DFT results

With HSE06, we obtain for vacancy-ordered double perovskite Cs2SnBr6 in Fm-3m a calculated Eg of 2.7 eV.

Calculations on Y6Zn3AlGa2 in Immm (+3.6% uniaxial strain along [001]) with HSE06 yield a calculated Eg of 0.0 eV.

Calculations on the mercury gallium bismuth selenide HgGa4Bi4Se in R3m with HSE06 yield a calculated Eg of 0.0 eV.

Calculations on the scandium manganese silver carbide Sc2MnAgC in P4/mmm with HSE06 yield a calculated Eg of 0.0 eV.